Computed values

At the r2SCAN meta-GGA level, Ra3CoScO6 (Aea2) shows a magnetization M of 0.0 μB/atom.
At the r2SCAN meta-GGA level, ScAl3C3 (P63/mmc) shows a magnetization M of 0.0 μB/atom.